Computed values

crystal	space group	system	method	formation enthalpy [eV atom⁻¹]
Cu<sub>2</sub>ZnSiTeS<sub>3</sub>	#8	-	r²SCAN+rVV10	-0.52
Ba<sub>2</sub>WO<sub>5</sub>	#62	-	r²SCAN+rVV10	-3.01
BeCdGe2Sb4	I-4	-	r2SCAN meta-GGA	0.02
Na2AlBO4	I-4	no spin	r2SCAN meta-GGA	-2.58
β-hafnium nitride chloride	-	-	r²SCAN+D4	-2.19
GaHf<sub>6</sub>N<sub>3</sub>	#11	-	r2SCAN meta-GGA	-1.26
Be<sub>35</sub>WSe<sub>36</sub>	#156	-	r2SCAN meta-GGA	-0.85
Mn<sub>4</sub>Cu<sub>2</sub>Ga<sub>2</sub>N	#123	-	r2SCAN meta-GGA	-0.27
Ba<sub>3</sub>P<sub>6</sub>O<sub>6</sub>N<sub>8</sub>	#147	-	r²SCAN+rVV10	-1.86
Li<sub>2</sub>IrIn	#216	-	r2SCAN meta-GGA	-0.32
ScSbO<sub>4</sub>	#65	-	HSE06 hybrid DFT	-2.41
Fe<sub>2</sub>CoB<sub>2</sub>	#65	-	r2SCAN meta-GGA	-0.18